Computed values

Task: estimate the r2SCAN result for an O atom (bonded to 2 In, 1 Ga and 1 Zn; 3.34 Å from the defect) at interstitial H (charge -1; as H on metal; nearest metals In at 1.8 Å, Ga at 2.8 Å, In at 3.1 Å, In at 3.1 Å and Zn at 3.2 Å) in low-density a-InGaZnO4 (ρ = 4.75 g/cm³) (remark: not checked against measurements; a learned potential made the glass; usually not the lowest form at this charge; without the cell's charged background, about 0.2 eV higher per unit of positive charge; with the core hole its sign may differ).
Answer: initial-state O 1s binding-energy shift (relative to its element's mean in the defect-free film) 0.74 eV and initial-state O 1s binding-energy shift (relative to the same atom without the defect) -0.04 eV

Task: estimate the r2SCAN result for an O atom (bonded to 1 In and 3 Zn; to 4 Zn without the defect; 2.57 Å from the defect) at an O vacancy (charge +2; the missing O was bonded to 1 In and 3 Zn; nearest metals Zn at 1.7 Å, In at 2.0 Å, Zn at 2.6 Å, Zn at 3.1 Å and Zn at 3.2 Å) in amorphous In-Zn oxide (In:Zn = 1:3) (remark: not checked against measurements; a learned potential made the glass; without the cell's charged background, about 0.2 eV higher per unit of positive charge; with the core hole its sign may differ).
Answer: initial-state O 1s binding-energy shift (relative to its element's mean in the defect-free film) 0.08 eV and initial-state O 1s binding-energy shift (relative to the same atom without the defect) 0.01 eV

Task: estimate the r2SCAN result for an O atom (bonded to 2 Ga; to 3 Ga without the defect; 1.70 Å from the defect) at interstitial H (charge -1; as a hydroxyl; nearest metals Zn at 2.3 Å, Zn at 2.4 Å, In at 2.5 Å, Ga at 2.6 Å and Ga at 2.8 Å) in amorphous In-Ga-Zn-O (In:Ga:Zn = 1:1:2) (remark: not checked against measurements; a learned potential made the glass; it may ionize in a larger cell; metals trap two of the electrons, and in HSE06 such forms are almost never as stable as charge +1; without the cell's charged background, about 0.2 eV higher per unit of positive charge; with the core hole its sign may differ).
Answer: initial-state O 1s binding-energy shift (relative to its element's mean in the defect-free film) -0.01 eV and initial-state O 1s binding-energy shift (relative to the same atom without the defect) -0.66 eV

Task: estimate the r2SCAN result for an O atom (bonded to 3 In and 1 Zn; 3.53 Å from the defect) at an O vacancy (charge 0; the missing O was bonded to 3 In and 1 Ga; nearest metals In at 2.1 Å, In at 2.1 Å, Ga at 2.2 Å, In at 2.4 Å and In at 2.6 Å) in amorphous In-Ga-Zn-O (In:Ga:Zn = 3:1:1) (remark: not checked against measurements; a learned potential made the glass; it may ionize in a larger cell; with the core hole its sign may differ).
Answer: initial-state O 1s binding-energy shift (relative to its element's mean in the defect-free film) -0.06 eV and initial-state O 1s binding-energy shift (relative to the same atom without the defect) -0.05 eV

Task: estimate the r2SCAN result for an O atom (bonded to 2 In and 1 Ga; 2.59 Å from the defect) at interstitial H (charge -1; as a hydroxyl; nearest metals Zn at 2.6 Å, In at 2.7 Å, In at 2.7 Å, In at 2.8 Å and Zn at 3.0 Å) in amorphous In-Ga-Zn-O (In:Ga:Zn = 2:1:2) (remark: not checked against measurements; a learned potential made the glass; metals trap two of the electrons, and in HSE06 such forms are almost never as stable as charge +1; includes a lasting rearrangement of the glass; without the cell's charged background, about 0.2 eV higher per unit of positive charge; with the core hole its sign may differ).
Answer: initial-state O 1s binding-energy shift (relative to its element's mean in the defect-free film) -0.24 eV and initial-state O 1s binding-energy shift (relative to the same atom without the defect) -0.28 eV

Q: What does r2SCAN give for an O atom (bonded to 3 In and 1 Zn; 3.55 Å from the defect) at interstitial H (charge -1; as a hydroxyl; nearest metals In at 2.4 Å, Zn at 2.5 Å, In at 2.5 Å, In at 2.8 Å and In at 2.9 Å) in amorphous In-Ga-Zn oxide (In:Ga:Zn = 4:1:1) (remark: not checked against measurements; a learned potential made the glass; metals trap two of the electrons, and in HSE06 such forms are almost never as stable as charge +1; includes a lasting rearrangement of the glass; without the cell's charged background, about 0.2 eV higher per unit of positive charge; with the core hole its sign may differ)?
A: The initial-state O 1s binding-energy shift (relative to its element's mean in the defect-free film) is 0.31 eV and the initial-state O 1s binding-energy shift (relative to the same atom without the defect) is -0.25 eV.

Q: What does r2SCAN give for an O atom (bonded to 2 In and 1 Ga; to 3 In and 1 Ga without the defect; 2.29 Å from the defect) at an O vacancy (charge 0; the missing O was bonded to 1 In and 2 Ga; nearest metals Ga at 1.7 Å, Ga at 1.7 Å, In at 2.5 Å, In at 2.9 Å and Ga at 3.2 Å) in amorphous In-Ga oxide (In:Ga = 1:1) (remark: not checked against measurements; a learned potential made the glass; with the core hole its sign may differ)?
A: The initial-state O 1s binding-energy shift (relative to its element's mean in the defect-free film) is -0.38 eV and the initial-state O 1s binding-energy shift (relative to the same atom without the defect) is -0.67 eV.

Q: What does r2SCAN give for an O atom (bonded to 1 In, 1 Ga and 1 Zn; 3.00 Å from the defect) at an O vacancy holding one H (charge +1; as H on metal; the missing O was bonded to 2 In and 1 Ga; nearest metals Ga at 1.8 Å, In at 2.1 Å, In at 2.2 Å, Ga at 3.1 Å and Ga at 3.2 Å) in amorphous In-Ga-Zn oxide (In:Ga:Zn = 1:3:2) (remark: not checked against measurements; a learned potential made the glass; without the cell's charged background, about 0.2 eV higher per unit of positive charge; with the core hole its sign may differ)?
A: The initial-state O 1s binding-energy shift (relative to its element's mean in the defect-free film) is -0.13 eV and the initial-state O 1s binding-energy shift (relative to the same atom without the defect) is 0.24 eV.

Task: estimate the r2SCAN result for an O atom (bonded to 2 In and 2 Ga; to 1 In and 2 Ga without the defect; 3.10 Å from the defect) at an O vacancy holding two H (charge +2; as one H on metal and a hydroxyl; the missing O was bonded to 1 In, 1 Ga and 2 Zn; nearest metals In at 1.8 Å, Zn at 2.0 Å, Zn at 2.2 Å, Ga at 2.4 Å and Zn at 3.6 Å) in amorphous In-Ga-Zn-O (In:Ga:Zn = 2:1:1) (remark: not checked against measurements; a learned potential made the glass; without the cell's charged background, about 0.2 eV higher per unit of positive charge; with the core hole its sign may differ).
Answer: initial-state O 1s binding-energy shift (relative to its element's mean in the defect-free film) -0.05 eV and initial-state O 1s binding-energy shift (relative to the same atom without the defect) 0.04 eV

Q: What does r2SCAN give for an O atom (neighbours Ga at 1.87 Å (which has 4 O), In at 2.11 Å (4 O), In at 2.15 Å (5 O); 2.5 Å from the defect) at an O vacancy (charge 0; the missing O was bonded to 3 In; nearest metals In at 1.8 Å, In at 2.3 Å, In at 2.3 Å, In at 3.1 Å and In at 3.6 Å) in amorphous In-Ga-Zn-O (In:Ga:Zn = 10:1:1) (remark: not checked against measurements; a learned potential made the glass; it may ionize in a larger cell; with the core hole its sign may differ)?
A: The initial-state O 1s binding-energy shift (relative to its element's mean in the defect-free film) is 0.45 eV and the initial-state O 1s binding-energy shift (relative to the same atom without the defect) is 0.27 eV.

Q: What does r2SCAN give for an O atom (bonded to 1 In, 1 Ga and 2 Zn; 3.77 Å from the defect) at interstitial H (charge +1; as a hydroxyl; nearest metals Zn at 2.3 Å, Zn at 2.4 Å, In at 2.7 Å, In at 2.8 Å and Ga at 2.9 Å) in amorphous In-Ga-Zn oxide (In:Ga:Zn = 4:2:3) (remark: not checked against measurements; a learned potential made the glass; the structure isn't a minimum in HSE06; includes a lasting rearrangement of the glass; without the cell's charged background, about 0.2 eV higher per unit of positive charge; with the core hole its sign may differ)?
A: The initial-state O 1s binding-energy shift (relative to its element's mean in the defect-free film) is 0.23 eV and the initial-state O 1s binding-energy shift (relative to the same atom without the defect) is -0.23 eV.

Q: What does r2SCAN give for an O atom (bonded to 3 Ga; to 3 Ga and 1 Zn without the defect; 2.95 Å from the defect) at an O vacancy holding two H (charge 0; as two H on metals; the missing O was bonded to 1 In and 2 Ga; nearest metals Ga at 2.1 Å, Ga at 2.4 Å, In at 2.5 Å, Ga at 2.9 Å and Ga at 3.3 Å) in amorphous In-Ga-Zn-O (In:Ga:Zn = 1:4:1) (remark: not checked against measurements; a learned potential made the glass; with the core hole its sign may differ)?
A: The initial-state O 1s binding-energy shift (relative to its element's mean in the defect-free film) is 0.24 eV and the initial-state O 1s binding-energy shift (relative to the same atom without the defect) is -0.16 eV.